{"compound": "bare α-Al2O3(0001)", "system": "surface Al atom (bonded to 3 O, and to Cl of the adsorbate; 0.4 Å above the adsorbate-free surface's top heavy atom) beside reacted WOCl4 (split into Cl2OW (on Al and O) and 2 × Cl (on Al)), coverage 0.73 per nm²", "method": "PBEsol ΔSCF on r²SCAN+rVV10 geometries", "remark": "its lab check passed, but had no case like this; other products may be lower", "core-level Al 2p3/2 binding-energy shift (relative to the substrate's own line) [eV]": 0.43}
{"compound": "AlN(0001) with 75% F coverage relative to the top-layer Al sites", "system": "surface Al atom (bonded to F and 3 N; 1.7 Å below the adsorbate-free surface's top heavy atom) beside intact adsorbed acetic acid, coverage 1.00 per nm²", "method": "PBEsol ΔSCF on r²SCAN+rVV10 geometries", "remark": "its lab check passed, but had no case like this; the slab has an unscreened polarization field; the slab's own field lowers the top's lines by roughly 0.55 eV against the substrate's; a bond of the surface opens", "core-level Al 2p3/2 binding-energy shift (relative to the substrate's own line) [eV]": -0.31}